Computed values

Crystal	Space group	Method	K0 [GPa]
Sn2Si5Ge	No. 156	GFN1-xTB (tight binding)	67